Simulation summary

Compound & Symmetry & System & Functional & Remark & Result \\
\hline
hexagonal GaN & - & V$_{\mathrm{Ga}}$–Ca$_{\mathrm{Ga}}$ complex, M$_{tot}$ = 2 μ_B at q = -2, M$_{tot}$ = 1 μ_B at q = -3 & DD-r²SCAN + one-dimensional multiphonon theory with HSE06 coupling & one charge is never the lowest (negative U); the pair isn't bound at some charges; depends on where the coupling is taken; such values missed their lab check badly, and real capture can be far faster & direct multiphonon-emission cross section for conduction-band electron capture at room temperature, q = -2 9.6e-24 cm² \\
rutile TiO2 & P42/mnm & In on Ti's site & DD-RSH-CAM & set by a bond between the host's own atoms, which hardly bind the guest; this method missed its lab check & (+/-) level relative to the valence band maximum 0.83 eV; (+/-) level's depth below the conduction band minimum 3.28 eV \\
hydroxylated m-HfO$_{2}$(001) at a bridging OH coverage of 7.6 nm⁻² & - & F atom (bonded to Mo; F-Mo 1.85 Å; one of 3 alike) of intact adsorbed MoF6, θ = 0.95 nm⁻² & HSE06 ΔSCF on r²SCAN+rVV10 geometries & not checked against measurements; at best metastable, as a reacted form is lower; less sure, as electrons probably drifted into a level that the hole pulls down & F 1s core-electron binding energy shift (ΔCEBE) relative to F bound to Mo in an isolated MoF$_{6}$ molecule -3.55 eV \\
amorphous GeSe2 & - & one CO2 molecule, at one cell's lowest site, centred 2.96 Å from the nearest atom of the undisturbed glass, closest contact O to Se 3.05 Å & PBE0-D3(BJ) on r²SCAN+rVV10 geometries & not checked against measurements; a learned potential made the glass & insertion energy (from the gas phase, negative when bound) -0.28 eV \\
near-interfacial Si DB (three back bonds to C) with added Cl in a stack of Al$_{2}$O$_{3}$ on (0001)-face 4H-SiC & - & 0.9 Å deep in 4H-SiC, interface 1, Si-face (0001) 4H-SiC/Al$_{2}$O$_{3}$ & HSE06 & one site in one model; the site was built around H, so may be tight; a lower structure may be missing; not checked against measurements & dissociation energy for release of a free Cl atom, defect charge q = 0 in both initial and final states 2.67 eV; Cl binding energy E$_{b}$ (vs. free atom, positive = bound, E$_{F}$ at the 4H-SiC VBM) 1.02 eV; energy gain on capture of a neutral Cl atom from vacuum (Fermi level at the centre of the 4H-SiC gap, positive if exothermic) 2.58 eV; binding energy with respect to free atomic chlorine for a Fermi level at the 4H-SiC conduction-band edge (positive means favourable) 2.06 eV \\
cubic BN & - & C$_{\mathrm{N}}$, M$_{tot}$ = 1 μ_B at q = 0, M$_{tot}$ = 0 μ_B at q = -1 & DD-r²SCAN & - & configuration coordinate displacement ΔQ for the 0/-1 transition 0.65 amu^½ Å; peak atomic displacement for the 0/-1 charge-state pair 0.12 Å \\
CCCHCC* → CCHCC* + C* on the (101) facet of θ-CuAl$_{2}$, Al/Cu-terminated & - & - & harmonic transition-state theory on RPBE//rev-vdW-DF2 & the surface itself rearranges; the saddle has no imaginary mode on a rigid slab; the barrier may be too low, as DFT didn't follow the whole path & log10(k$_{rev}$/s⁻¹) at 300 °C, per site at unit coverages 7.1 \\
AlCl2F(ads) → AlCl2(ads) + F(ads) on Al-terminated D023-ZrAl3(110) & - & - & optB88-vdW//rev-vdW-DF2 & this method puts whole depositions too far uphill & ΔE$_{r}$ (each adsorbed species calculated separately) 0.29 eV \\
(2×1)-reconstructed silicon (100) surface with one bromine atom bonded to each dimer atom & - & one impact of a neutral 50 eV Ar atom, incident at 30° from the normal, on a line that passes 1.73 Å from Br 2.1 Å above the top and 1.54 Å from Si 1.2 Å below the top, slab at 0 K, depths below the host's highest atom, negative above it & r²SCAN molecular dynamics & one trajectory, not a mean & distance between the projectile and the closest atom at time 27.5 fs 2.02 Å; distance between the projectile and the closest atom at time 32.3 fs 2.40 Å; distance between the projectile and the closest atom at time 53.1 fs 1.43 Å; distance between the projectile and the closest atom at time 222 fs 2.88 Å; distance between the projectile and the closest atom at time 384 fs 2.81 Å; distance between the projectile and the closest atom at time 555 fs 2.68 Å \\
shorted metal-ferroelectric-metal structure of Pca2_1 ZrO$_{2}$(001) with W(110) as top and bottom electrodes & - & 8 cation planes thick, bcc W strained to fit the film, abrupt single-domain model, polarization counted from cubic fluorite, with 1/2 O removed and 1/2 F added for each outermost cation at its top interface, at the top electrode & PBEsol on r²SCAN+rVV10 geometries & the same calculation in r2SCAN+rVV10 missed its lab check; includes any change in the interface's bonding & electron barrier with polarization pointing away from the electrode minus that with it pointing toward the electrode -0.13 eV \\
AlN(0001), with three F for every four top Al atoms & - & Cl atom (bonded to Al, and to Al of the surface; Cl-Al 2.56 Å, Cl-surface Al 2.21 Å) of intact adsorbed AlCl3, coverage 1.00 per nm² & HSE06 ΔSCF on r²SCAN+rVV10 geometries & not checked against measurements; the slab has an unscreened polarization field; partly dissociated, with a bond stretched by over 18%; at best metastable, as a reacted form is lower; a bond of the surface opens & Cl 2p3/2 core-electron binding energy shift (ΔCEBE) relative to Cl bound to Al in an isolated AlCl$_{3}$ molecule -1.12 eV \\
clean wurtzite ZnO(10$\bar{1}$0) & - & surface Zn atom (bonded to 3 O, and to N of the adsorbate; level with the adsorbate-free surface's top heavy atom; one of 2 alike) beside the adsorbed product of the step Zr(NMe2)4 → Zr(NMe2)3* + NMe2*, θ = 0.75 nm⁻² & r²SCAN ΔSCF on r²SCAN+rVV10 geometries & its lab check passed, but had no case like this; the product may have lower forms & E$_{B}$(Zn 2p3/2) − E$_{B}$(substrate Zn 2p3/2) 0.54 eV; Zn 2p3/2 BE shift from the substrate line (initial-state part only) 0.63 eV; final-state component of the Zn 2p3/2 CLS (referenced to the substrate line) -0.09 eV \\
monoclinic (P21/c) Hf0.5Zr0.5O2 with Y on 6.25% of the cation sites and W on 3.12% of the cation sites & - & stress-free, one quasi-random Zr15Hf14Y2WO64 cell & r²SCAN+rVV10 & not checked against measurements & Hill average of the bulk modulus, K$_{H}$ 169 GPa; Hill shear modulus, G$_{H}$ 94 GPa \\
sublimation Pb2(hmds)2(OiPr)2(s) → Pb2(hmds)2(OiPr)2(g) & - & crystal of discrete molecules packed in P$\bar{1}$, 1 f.u. in the primitive cell & r²SCAN+rVV10//rev-vdW-DF2 & the same calculation in rev-vdW-DF2 missed its lab check on differences between like compounds & sublimation energy excluding zero-point and thermal contributions 150.3 kJ mol⁻¹; subl. enthalpy (298 K) 148.0 kJ mol⁻¹ \\
gaseous InCl2(hmds) & - & name: (bis(trimethylsilyl)amido)dichloroindium & B2GP-PLYP-D3(BJ)//ωB97X-D3(BJ) & not checked against measurements & vertical ionization energy 8.95 eV; first adiabatic ionization energy 8.38 eV; EA_v 0.36 eV; EA (adiabatic) 1.96 eV; anion vertical detachment energy 3.17 eV \\
β-Si3N4(0001) with 6.0 NH2 and 6.0 NH per nm² & - & reaction N-InMe(NH2)* + NH3 → N-In(NH2)2* + CH4 (co-reactant's ligand exchange; following N-H* + InMe3 → N-InMe2* + CH4 and then N-InMe2* + NH3 → N-InMe(NH2)* + CH4; the grafted In is bonded to one N and two NH2 of the surface), 1.50 nm² cell & HSE06-D3(BJ)//r²SCAN+rVV10 & r2SCAN+rVV10 missed its lab check on barriers & energy barrier relative to the adsorbed reactants 1.63 eV; ΔE‡ relative to separated reactants 1.22 eV; reverse activation energy relative to the adsorbed products 1.81 eV \\
gas-phase abstraction MoH2(EtCp)2 + CH3 → MoH2(cyclo[C(CHCH3)CHCHCHCH])(EtCp) + CH4 & - & - & ωB97M-V//ωB97X-D3(BJ) & this method missed its lab check on transition metals' reaction enthalpies & enthalpy of reaction at 298 K -62.9 kJ mol⁻¹; Gibbs free energy of reaction at 100 °C and 1 bar -63.4 kJ mol⁻¹; Gibbs free energy of reaction at 200 °C and 1 bar -63.4 kJ mol⁻¹; Gibbs free energy of reaction at 300 °C and 1 bar -63.2 kJ mol⁻¹; Gibbs free energy of reaction at 400 °C and 1 bar -63.0 kJ mol⁻¹ \\
HfF4(100) & - & ligand transfer F* + CH3COOH → CH3COO* + HF, which hands CH3COO to a top Hf atom (originally bonded to 6 F), 1.52 nm² cell & transition-state theory on HSE06-D3(BJ)//r²SCAN+rVV10 & r2SCAN+rVV10 missed its lab check on barriers; the products lie above the transition state & log10(k/s⁻¹) from the adsorbed state at 150 °C -1.0; log10(k/s⁻¹) from the adsorbed state at 250 °C 1.6; log10(k/s⁻¹) from the adsorbed state at 350 °C 3.3 \\
Mo_Co at the Si-terminated CoSi$_{2}$(111)/β-Si$_{3}$N$_{4}$(0001) coincidence interface & - & one solute per 0.49 nm² of interface, lattice-matched at 4:1 surface cells with a 0° twist, mismatch strain of -1.2% and -1.2% taken up by Si$_{3}$N$_{4}$ & r2SCAN & not checked against measurements; an idealized interface, with no sites tried inside the Si3N4; depends on the coverage, as the cell is narrow & segregation energy from its most stable form, off the lattice sites beside an empty Co site, in bulk CoSi2 (negative if bound) (most stable site) -1.30 eV \\
the reaction Rh(acac)(cod)* → Rh(acac)* + cod* on Rh(111) precovered with 5.1 H per nm² & - & 1.57 nm² cell, acac: acetylacetonate, cod: 1,5-cyclooctadiene & harmonic transition-state theory on RPBE//rev-vdW-DF2 & any barrier to entering the layer is left out; only an estimate, as no saddle converged; may be too fast, as any rise to the separated fragments isn't counted & log10 γ (reaction probability per gas-phase collision with the surface, no blocking by the layer, 300 °C) -24.1 \\
a-In-Ga-O (cation ratio In:Ga = 2:1) & - & O atom (bonded to 3 In and 1 Ga; 3.04 Å from the defect) at interstitial H (charge -1; as H on metal; nearest metals In at 1.8 Å, In at 2.0 Å, In at 3.0 Å, In at 3.4 Å and Ga at 3.5 Å) & HSE06 on r²SCAN geometries & such values missed their lab check; a learned potential made the glass; usually not the lowest form at this charge; includes a lasting rearrangement of the glass; the sign means little, as η is near 1 & ¹⁷O quadrupole coupling constant (C_Q) 1.64 MHz \\
B_ad on NiAl(100) (Al termination) & - & boron coverage of 1.5 nm⁻², most stable position & RPBE on rescaled rev-vdW-DF2 geometries & the same calculation in rev-vdW-DF2 missed its lab check on pure metals; the clean slab may be magnetic & adsorption energy of B relative to gas-phase BH$_{3}$ − 3/2 H$_{2}$ (negative = exothermic) -0.93 eV \\
Pd$_{2}$Si & P$\bar{6}$2m & interstitial beryllium (Be$_{\mathrm{i}}$) diffusion & r2SCAN & - & Q$_{B}$(Be, TS) from Bader charge analysis 1.57 e; Be magnetic moment at the saddle point 0 μB; defect relaxation volume in the saddle-point configuration 13.7 Å^3; d$_{min}$(Be-Pd) at the TS 2.09 Å; d$_{min}$(Be-Si) at the TS 2.17 Å \\
ZB InP & - & O$_{\mathrm{P}}$–Be$_{\mathrm{In}}$ complex, charge 0, C3v symmetry, local vibrational mode: the highest of 8, 2-fold degenerate & PBEsol at r²SCAN's lattice & - & harmonic vibrational frequency (64-site supercell, single k-point) 548 cm-1 \\
a-Ga-Zn-O (cation ratio Ga:Zn = 1:1) & - & Ga atom (neighbours O at 1.80, 1.82, 1.85 and 1.98 Å; nearest metal Ga at 2.72 Å; 2.71 Å from the defect) at an O vacancy (charge +2; the missing O was bonded to 2 Ga and 1 Zn; nearest metals Ga at 2.7 Å, Ga at 3.2 Å, Ga at 3.3 Å, Zn at 3.4 Å and Ga at 3.5 Å) & HSE06 on r²SCAN geometries & such values missed their lab check; a learned potential made the glass; includes a lasting rearrangement of the glass & nuclear quadrupole coupling constant C_Q of ⁷¹Ga 32.4 MHz; EFG tensor asymmetry 0.64 \\
clean (0001) surface of ruthenium & - & band of the Ru-F stretch of F bonded to Mo and Ru (mixed with the antisymmetric Mo-F stretch of F bonded to Mo and Ru; 3 modes per cell) at the reacting site after the step MoF6 → MoF5* + F*, computational cell 1.0 nm² in area & r²SCAN+rVV10 & such values missed their lab check in r2SCAN+rVV10; the product may have lower forms & lowest harmonic normal-mode frequency within the band 336 cm-1; ω$_{harm}$ (highest mode of the band) 367 cm-1 \\
polar orthorhombic (Pca21) Hf0.5Zr0.5O2 with Sn on 6.25% of the cation sites & - & clamped to the polar phase's (001) plane at -2% biaxial strain, in its own lowest orientation, one quasi-random Hf15Zr15Sn2O64 cell & HSE06 on r²SCAN+rVV10 geometries & not checked against measurements & highest occupied level relative to that of the polar Pca2_1 film, aligned at the anions -0.04 eV; E$_{CBM}$ − E$_{CBM}$(polar Pca21 film), aligned at the anions -0.13 eV \\
(101) face of α-cristobalite (SiO$_{2}$) bearing 4.9 single silanols (≡Si–OH) per square nanometre & - & reaction O-H* + BCl3 + NMe3 → O-BCl2* + NMe3·HCl (first ligand exchange), simulation box cross-sectional area: 1.63 nm2 & RPBE//r²SCAN+rVV10 & not checked against measurements; other bonds change too & reaction energy after byproduct desorption, relative to the separated reactants -0.79 eV; reaction energy from isolated reactants to adsorbed products (before desorption) -1.25 eV; volatile by-product desorption energy 0.46 eV \\
transfer of the cyclic CCHCHCHCH ligand from adsorbed Pt(cyclo[CCHCHCHCH])(CH$_{3}$)$_{3}$ to the Pt(111) surface, giving Pt(CH$_{3}$)$_{3}$* and cyclo[CCHCHCHCH]* & - & - & harmonic transition-state theory on optB88-vdW//rev-vdW-DF2 & the same calculation in rev-vdW-DF2 missed its lab check on barriers; the saddle has no imaginary mode on a rigid slab & log10(k$_{rev}$/s⁻¹) at 300 °C, per site at unit coverages 10.4 \\
gaseous SiCl(OH) & - & name: chloro(hydroxo)silicon & binary-encounter-Bethe (BEB) theory on Hartree-Fock orbitals with an ωB97M-V threshold & this method missed its lab check & peak total electron-impact ionisation cross-section 7.76 Å² \\
ZrSSe monolayer on a GaSe monolayer in AbbA CbA stacking, with ZrSSe ordered Se-Zr-S from the bottom & - & atomic planes listed from the bottom, A/B/C for anions, layers strained to share one in-plane unit cell & rev-vdW-DF2 & not checked against measurements & electrostatic potential difference (vacuum above minus vacuum below) -56.2 mV; interlayer shear frequency ω$_{S}$ in the rigid-layer model 17.5 cm-1; interlayer breathing mode frequency in the rigid-layer approximation 30.3 cm-1 \\
an O vacancy in amorphous In-Ge oxide (In:Ge = 5:1) & - & mean over 5 sites with 3 In around the O site & HSE06 & a learned potential made the glass; not checked against measurements; the RPA puts such levels lower in energy; some of its traps are shallow in r2SCAN, and may ionise in a larger cell; leaves out sites that trap nothing; at some sites another trap is over 1 eV lower & +2/0 transition level below the conduction band, with both charges kept at one site -0.23 eV \\